* Fm-3m RbI(100) on C2/c BiVO4(010): r2SCAN+rVV10 with HSE06 band edges barrier height for holes going from RbI to BiVO4 0.942 eV, barrier height for electrons going from BiVO4 to RbI 2.41 eV
* rhombohedral Al2O3 (11-23) covered by Ar (100), coincidence cell 2: r2SCAN+rVV10 with HSE06 band edges barrier height for holes going from Ar to Al2O3 -4.11 eV, barrier height for electrons going from Al2O3 to Ar -1.90 eV
* rhombohedral Al2O3 (01-12) covered by ZnSiO3 (100): r2SCAN+rVV10 with HSE06 band edges barrier height for holes going from ZnSiO3 to Al2O3 -1.20 eV, barrier height for electrons going from Al2O3 to ZnSiO3 -3.85 eV
* BeTe (110) covered by BaO (100): r2SCAN+rVV10 with HSE06 band edges barrier height for holes going from BaO to BeTe 1.05 eV, barrier height for electrons going from BeTe to BaO 1.89 eV